At the r2SCAN level, beryllium on the magnesium site (Be_Mg) in MgCd₂HgS₄ (I4̄2m, tetragonal) (1/4 substitution) shows a cell length a of 5.778 angstrom, a unit-cell parameter c of 11.55 angstrom, an average distance from the dopant site to its 4 nearest neighbors of 2.164 angstrom and a change in cell volume per atom of -2.818 %.
At the r2SCAN level, gold on the bismuth site (Au_Bi) in Sc₄GeCBi (P2₁/m, monoclinic) (1/4 substitution) shows a cell length a of 6.221 angstrom, a lattice parameter b of 6.229 angstrom, a unit-cell parameter c of 7.902 angstrom, an average distance from the dopant site to its 9 nearest neighbors of 2.919 angstrom and a change in cell volume per atom of -1.435 %.